Simulation summary

DFT-HSE06 gives Pd$_{9}$Fe$_{7}$ in I4/mmm, No. 139 (remark: not the ground state) a density of states within about 0.4 eV of the Fermi energy of 0.196 states/eV per atom, a spin polarization P close to the Fermi level of 9.15 % and a largest local magnetic moment (spin contribution) of 3.547 μ_B.

PBE0-1/3 gives Ga$_{3}$Se$_{2}$S in P3m1, No. 156 a calculated minimum direct band gap of 3.118 eV.

DFT-r2SCAN gives Cu$_{5}$AgW$_{2}$Ti$_{2}$ in P4mm, No. 99 a density ρ of 10.44 g cm⁻³, a mean distance to the closest neighbouring atom of 2.594 Å, a lattice parameter a of 3.187 Å, a cell length c of 13.93 Å and an average W-site bond length (first coordination sphere) of 2.816 Å.

DFT-HSE06 predicts that SnPb$_{4}$Se$_{2}$Te$_{3}$ in R$\bar{3}$m, No. 166 (+1.5% (0001) biaxial strain) has an out-of-plane strain normal to (0001) of -1.510 %.

DFT (LDA) gives infinite-layer CuSrO$_{2}$ in P4/mmm, No. 123 a calculated E$_{g}$ of 0.0 eV. Experiment gives CuSrO2 (phase not stated) an optical gap of 1.8 eV.

rVV10 gives Al$_{2}$PdRhFe$_{2}$Zr$_{2}$ in P$\bar{4}$m2, No. 115 (keeping the Ti$_{2}$Fe$_{2}$RhPdAl$_{2}$ lattice) a density of states within about 0.2 eV of the Fermi energy of 0.490 states/eV per atom.

DFT-r2SCAN gives CdCu$_{4}$Ti in F$\bar{4}$3m, No. 216 a compression modulus of 143 GPa.

DFT-PBEsol gives InTi$_{2}$BaO$_{6}$ in Cm, No. 8 (keeping the BaTi$_{2}$AlO$_{6}$ lattice) a density of states within about 0.2 eV of the Fermi energy of 0.306 states/eV per atom, a spin polarization P close to the Fermi level of 52.89 % and a largest local magnetic moment (spin contribution) of 0.409 μ_B.